* InGaZnO4 in a low-density amorphous state at 5.24 g/cm³, O atom (bonded to 3 In at 2.05 to 2.12 Å), defect-free, quenched sample 5: LAK on r2SCAN geometries (remark: such values missed their lab check; a learned potential made the glass) NQCC C_Q for ¹⁷O 2.47 MHz